With r²SCAN+U, we obtain for YMo3(BO3)4 (space group #155) a bulk modulus B0 of 174 GPa.
Calculations on Ca5Fe6O14 (space group #148) with r²SCAN yield a total magnetic moment per atom of 0.00 μB per atom.
With r²SCAN, we obtain for CaMnHf2Se6 (space group P312) a cell volume per atom of 26.8 A^3/atom.
Calculations on V6CoP (space group Pm-3) with r²SCAN yield a total magnetic moment per atom of 0.00 μB per atom.
Calculations on ZrSn2O6 (space group #60) with r²SCAN yield a crystal density of 6.48 g cm⁻³, an E_hull (compound itself excluded from the hull) of 31 meV/atom and a cohesive energy of 5.71 eV per atom.
With r²SCAN+U, we obtain for CoFe3Rh2O9 (space group #193) a cell volume per atom of 10.7 A^3/atom.
With SCAN, we obtain for RhVO4 (space group Pnc2) a total magnetic moment per atom of 0.00 μB per atom.
With r²SCAN+U, we obtain for CuZnMnGaO4 (space group #82) (remark: the magnetic order is undecided) a site magnetic moment (max.) of 4.07 Bohr magnetons and a lowest energy among non-FM spin configurations, referenced to FM of 0.0 meV per magnetic atom.